In5PAs4 [No. 160], +1.12% shear strain between [11-20] and [1-100]
functional: PBEsol
elastic strain energy: 0.301 meV per atom
shear stress: 0.328 GPa